## trigonal ordered Sn$_{1.5}$Ge$_{0.5}$C [#156], P = 6 GPa
DFT (PBE) results
electronic density of states near the Fermi level (within about 0.4 eV): 0.190 states/eV per atom

## orthorhombic NiCo$_{3}$Si$_{8}$ [#65]
DFT (PBE) results
electronic density of states near the Fermi level (within about 0.4 eV): 0.270 states/eV per atom

## hexagonal TaV$_{5}$N$_{6}$ [#187], cell parameters taken from TaW$_{5}$N$_{6}$
PW91 results
electronic density of states near the Fermi level (within about 0.4 eV): 0.231 states/eV per atom

## monoclinic MoTiN$_{2}$ [#5]
DFT (PBEsol) results
electronic density of states near the Fermi level (within about 0.4 eV): 0.477 states/eV per atom